Calculated properties

According to HSE, a nickel atom occupying a titanium lattice site (NiTi) in tetragonal strontium titanium oxide (charge -1, spin 1/2, about C1 symmetry, nucleus: Ni with 6 O at 1.90 to 2.06 Å, part of the defect and with the most spin) (remark: transition-metal guests' couplings missed their lab check; much of the isotropic part may be the PAW potential's error; some of the distortion may be the host's own; the orbital term is left out, and may be large) has an isotropic ⁶¹Ni hyperfine coupling a of 50.4 MHz. At the DD-PBE0 on HSE06 geometries level, a nickel atom occupying an aluminum lattice site (NiAl) in wurtzite aluminium nitride (charge 0, spin 3/2, about C3v symmetry, nucleus: Ni with 4 N at 1.93 to 1.95 Å, part of the defect and with the most spin) (remark: transition-metal guests' couplings missed their lab check; much of the isotropic part may be the PAW potential's error; the orbital term is left out, and may be large) shows an isotropic ⁶¹Ni hyperfine coupling a of 59.1 MHz. According to PBEsol on HSE06 geometries, Ni on B's site in BN (F-43m) (charge +1, spin 1, about Cs symmetry, nucleus: Ni with 4 N at 1.77 Å, part of the defect and with the most spin) (remark: transition-metal guests' couplings missed their lab check; much of the isotropic part may be the PAW potential's error; the orbital term is left out, and may be large) has an isotropic ⁶¹Ni hyperfine coupling a of 29.3 MHz. According to HSE, a nickel atom occupying a silicon lattice site (NiSi) in zinc-blende Si₀.₅Ge₀.₅ (an ordered alloy, charge -2, spin 1, about C3v symmetry, nucleus: Ni with 4 Ge at 2.33 Å, part of the defect and with the most spin) (remark: transition-metal guests' couplings missed their lab check; much of the isotropic part may be the PAW potential's error; the orbital term is left out, and may be large) has an isotropic ⁶¹Ni hyperfine coupling a of 22.8 MHz.